DFT results

At the hybrid DFT (HSE06) level, a neutral La monovacancy in La$_{2}$AgCu$_{3}$As$_{4}$ in P-4m2 (supercell size: 30 atoms, reference: pure elements) (remark: doubtful: it includes the strain energy of another functional's geometry) shows a formation energy of 4.07 eV.
According to SevenNet-0 (machine-learned potential), a neutral Sc monovacancy in ScRuGa$_{5}$ in P4/mmm (supercell size: 28 atoms, reference: pure elements) has a formation energy of 2.41 eV.